compound; space group; case; theory; remark; density of states within about 0.4 eV of the Fermi level [states/eV per atom]
InMgCa; I4/mmm; neutral interstitial H (H(i)), 30-atom cell; mTASK; -; 0.492
Ga2CoTi6; P-62m; Mn incorporated on the Ti sublattice (Mn(Ti)) (14-fold site), 16.7% Mn; DFT-HSE06; doubtful: a missing or small moment may come from starting with too little spin, or none; 0.611
Sn3Ge4; P1; As incorporated on the Sn sublattice (As(Sn)) (site 2 of 6), 1 in 12; DFT-r2SCAN; -; 0.157
BiIr2Ca5; Fmmm; neutral Ir-site vacancy (V(Ir)), 32-atom cell; DFT-PBEsol; -; 0.463
TaHfS2TeSe; -; two-dimensional (2D) nanosheet; WC; -; 0.401
AuTa4SiC2; P-6m2; Cu incorporated on the Au sublattice (Cu(Au)), 1 in 4; DFT-PBEsol; -; 0.450
Mn12Ti; C2/m; neutral Mn-site vacancy (V(Mn)) (12-fold site), 26-atom cell; HSEsol; -; 0.814
Ti4SrO8; R-3m; Y incorporated on the Sr sublattice (Y(Sr)), 1 in 4; DFT (LDA); -; 0.583